DD-RSH-CAM gives the point defect P_Cd in wurtzite CdSe [P6_3mc] a distance between P and its nearest neighbor Se in the +3 charge state of 2.23 Å, a Δr(P) from the lattice site, q = +3 of 0.01 Å, a distance between P and its nearest neighbor Se in the +1 charge state of 2.30 Å, a Δr(P) from the lattice site, q = +1 of 1.61 Å, a distance between P and its nearest neighbor Se in the 0 charge state of 2.45 Å and a Δr(P) from the lattice site, q = 0 of 0.63 Å.